Computed values

[r2SCAN] Ta4Fe4Si7 (space group I4/mmm): ρ = 9.69 g/cc, decomposition energy ΔEd (compound minus competing phases) = -8 meV/atom, cohesive energy of the solid = 6.02 eV/atom, DOS at EF = 0.45 per eV per atom
[r2SCAN] Hf2C (space group P-3m1): ρ = 12.42 g/cc, decomposition energy ΔEd (compound minus competing phases) = 47 meV/atom, cohesive energy of the solid = 7.56 eV/atom, DOS at EF = 0.57 per eV per atom